Calculated properties

r²SCAN run on cubic GaSb [F4̄3m, cubic], Te_Sb substitutional defect at a 30° Shockley partial with Sb core, Burgers vector 1/6⟨112⟩, line along ⟨110⟩, glide plane (111), core structure: glide set, with its core atoms paired along the line, one defect per 17.3 Å of line finished: d_min(Te–X) in bulk, X = any neighboring atom, charge state +1 = 2.76 angstrom, net charge on the tellurium atom from Löwdin population analysis, for the bulk defect with total charge +1 = 0.28 e
r²SCAN run on cubic InP [F4̄3m, cubic], Te_P substitutional defect at a 90° Shockley partial with P core, Burgers vector 1/6⟨112⟩, line along ⟨110⟩, glide plane (111), core structure: glide set, with the double-period reconstruction, one defect per 16.7 Å of line finished: d_min(Te–X) in bulk, X = any neighboring atom, charge state +1 = 2.86 angstrom, net charge on the tellurium atom from Löwdin population analysis, for the bulk defect with total charge +1 = 0.07 e